Calculated properties

[r²SCAN+rVV10] amorphous Al2O3 with 7.2 OH/nm², full inhibitor layer of hexanethiol (bound by HexSH + OH* → C6H13S* + H2O), lateral cell area 1.11 nm², 4.5 molecules per square nanometre (remark: one patch of a glass that a learned potential made; the slab has a lower form): slab highest occupied molecular orbital (HOMO) energy, E − E_vac = -5.29 eV, slab CBM position on the absolute (vacuum) energy scale = -2.16 eV